Compound; Symmetry; System; Theory; Remark; Result
Ga₇BIn₄P₈As₄; Fmm2, orthorhombic; -; PET-OMat-S (machine-learned potential); -; "polycrystalline P-wave velocity 5.098 km/s; isotropic aggregate V_S 2.942 km/s; Debye temperature (elastic) 343.8 K"
CuInSn; R-3m; neutral Cu vacancy, 24-atom cell, from the pure elements; OFR2; doubtful: it includes the strain energy of another functional's geometry; defect formation energy 0.36 eV